DFT results

Crystal	Symmetry	Case	Method	Remark	Result
cobalt metal	Fm-3m	in tension along [111], other stresses relaxed	DFT-r2SCAN	the same calculation in PBEsol missed its lab check; the functionals may not fail in the same way; in PBEsol an instability sets in before the peak	ideal tensile strength (first peak of the true stress) 36.3 GPa
α-quartz SiO<sub>2</sub>(0001) (bare, siloxane-bridged surface, no silanols)	-	etch step (*O)3SiF + HF(g) + HF(g) → (*O)2SiF2 + *OH + HF(g) (HF breaking the Si-O back bond, with a second HF as the proton's relay; once the site has reacted with 1 HF), 1.44 nm² cell	rev-vdW-DF2//r2SCAN+rVV10	not checked against measurements; a better way to the gas may need less	desorption energy of the gaseous product 0.30 eV
the aqueous cleavage of the Si-O bond of SiF3-OSi(OH)F2 (a cluster model of SiO2) by HF2⁻	-	3 further explicit waters, etchant at 1 mol/L, associative path	ωB97M-V/SMD//B3LYP-D4	this method missed its lab check	gas-phase electronic part of the Gibbs energy barrier at 25 °C 16.9 kJ/mol; continuum solvation part of the Gibbs energy barrier at 25 °C 20.6 kJ/mol; zero-point part of the Gibbs energy barrier at 25 °C -11.5 kJ/mol; thermal enthalpy part of the Gibbs energy barrier at 25 °C 0.7 kJ/mol; entropic (-TΔS) part of the Gibbs energy barrier at 25 °C -1.2 kJ/mol
non-crystalline In-Zn oxide of metal composition In:Zn = 1:1	-	O atom (bonded to 4 In; 3.98 Å from the defect) at an O vacancy (charge 0; the missing O was bonded to 1 In and 3 Zn; nearest metals In at 1.9 Å, Zn at 2.0 Å, Zn at 2.3 Å, Zn at 2.4 Å and In at 2.9 Å)	LAK on r2SCAN geometries	such values missed their lab check; a learned potential made the glass; it may ionize in a larger cell	quadrupole coupling C_Q of ¹⁷O 2.29 MHz
Ga<sub>2</sub>O<sub>3</sub> (amorphous)	-	O atom (bonded to 3 Ga at 1.86 to 1.93 Å) (the lower in coupling of 2 such), defect-free, quenched sample 6	LAK on r2SCAN geometries	such values missed their lab check; a learned potential made the glass	quadrupole coupling C_Q of ¹⁷O 5.14 MHz
amorphous Al2O3 on amorphous InGa3Zn2O8	-	O atom (bonded to 1 O at 1.46 Å and 2 Al at 1.87 to 1.90 Å; bonded to the added O; 3.4 Å into the amorphous Al2O3 from the interface) at interstitial O (charge 0; 2.9 Å into the amorphous Al2O3 from the interface) in a stack	HSE06 ΔSCF	atoms' shifts narrowly missed their lab check; one small model of the interface; includes a wider rearrangement of the stack	core-level O 1s binding-energy shift (relative to the same atom without the defect) 2.68 eV
amorphous In-Zn oxide (In:Zn = 1:2)	-	O atom (bonded to 3 In and 1 Zn; to 2 In and 1 Zn without the defect; 3.97 Å from the defect) at interstitial H (charge -1; as a hydroxyl; nearest metals In at 2.4 Å, Zn at 2.5 Å, Zn at 2.5 Å, In at 2.6 Å and Zn at 3.4 Å)	LAK on r2SCAN geometries	such values missed their lab check; a learned potential made the glass; it may ionize in a larger cell; metals trap two of the electrons, and in HSE06 such forms are almost never as stable as charge +1; the sign means little, as η is near 1	quadrupole coupling C_Q of ¹⁷O -1.62 MHz
reaction Ni(EtCp)2(g) + 3 AlH3(N(CH3)3)(g) → NiAl3(s) + 2 EtCpH(g) + 3 N(CH3)3(g) + 7/2 H2(g)	-	EtCpH: 1-ethylcyclopentadiene	RPBE//rev-vdW-DF2	this method missed its lab check, putting depositions too far uphill	electronic reaction energy -3.32 eV; reaction free energy with each gas at 1 bar (200 °C) -5.97 eV; reaction free energy with each gas at 1 bar (300 °C) -6.51 eV; reaction free energy with each gas at 1 bar (400 °C) -7.05 eV
amorphous In-Ga-Zn-O (In:Ga:Zn = 5:1:3)	-	In atom (bonded to 5 O at 2.07 to 2.25 Å), defect-free, quenched sample 6	r2SCAN with semicore states	such values missed their lab check, which had only other elements; a learned potential made the glass	quadrupole coupling C_Q of ¹¹⁵In -132 MHz
aluminium nitride	-	sulfur–vacancy defect pair (S<sub>N</sub>–V<sub>N</sub>), in its lowest form at each charge	DFT-HSE06	not checked against measurements	change in formation energy at a hydrostatic volume change of -1.5% (charge -1, Fermi level at the valence band top) 283 meV; change in formation energy at a hydrostatic volume change of +1.5% (charge -1, Fermi level at the valence band top) -288 meV; change in formation energy at -2% biaxial strain in the (001) plane (charge -1, Fermi level at the valence band top) 551 meV; change in formation energy at +2% biaxial strain in the (001) plane (charge -1, Fermi level at the valence band top) -706 meV; change in formation energy at -1% strain under uniaxial stress along [100] in the most favourable orientation (charge -1, Fermi level at the valence band top) 60 meV; change in formation energy at +1% strain under uniaxial stress along [100] in the most favourable orientation (charge -1, Fermi level at the valence band top) -176 meV
niobium(III) nitride	P-6m2	vacancy-assisted nickel migration, on N's site, paired with a vacancy of N	RPBE on r2SCAN geometries	the same calculation in r2SCAN missed its lab check	activation energy of diffusion at a fixed vacancy concentration 1.65 eV
bare Al(111)	-	ordered monolayer of the phosphonic acid C12H27O3P (R-PO(OH)2 → RPO3* + H2, R = dodecyl)	rev-vdW-DF2	not checked against measurements; a thicker slab binds a little more weakly; a small difference, which magnifies errors	reaction energy per added molecule (on going from 3.63 to 4.15 per nm², negative if favourable) -4.3 eV